Simulation summary

Al(N(CH3)2)2 adsorbed on Al/Ni-terminated NiAl(110) by rev-vdW-DF2 -> nearest surface Ni distance from adsorbate Al 2.38 Å, minimum Al-Al bond length between adsorbate and surface 2.64 Å, nearest surface Al distance from adsorbate N 2.23 Å, Al–N bond distance in the adsorbate 1.90 Å, C–N bond distance in the adsorbate 1.47 Å